First-principles data

With PBEsol, we obtain for NiAs-type IrSb a calculated band gap of 0.0 eV. With r2SCAN, we obtain for Sr2Sc2Ge2O (space group I4/mmm) a volume per atom of 23 Å^3/atom.